DFT results

## amorphous In-Ga-Zn oxide (In:Ga:Zn = 2:1:1), hydroxyl's O at interstitial H (charge +1)
r²SCAN with a full core hole results
remark: such values missed their lab check; a learned potential made the glass; some sites aren't minima in HSE06; some sites include a lasting rearrangement of the glass
normalized first moment of the O K-edge XAS (528 to 548 eV, 1 eV broadening, aligned to the measured ZnO peak), averaged across the 7 sites with bonds to 2 In and 1 Zn: 539.24 eV
normalized first moment of the O K-edge absorption spectrum over 528–548 eV (1 eV broadening, calibrated to the measured ZnO peak, 8-site average for O bound to 3 In): 539.19 eV
mean O K-edge centroid energy for O bonded to 1 In, 1 Ga and 1 Zn (4 sites, 528–548 eV window, 1 eV broadening, calibrated against the experimental ZnO peak): 539.62 eV
normalized first moment of the O K-edge XAS (528 to 548 eV, 1 eV broadening, aligned to the measured ZnO peak), averaged across the 3 sites with bonds to 1 In and 2 Zn: 539.35 eV
O K-edge XAS onset shift vs. the same atom without the defect (mean of 33 sites): 1.87 eV
shift of the O K-edge absorption threshold with respect to the same atom in the absence of the defect, minimum across 33 sites: 1.00 eV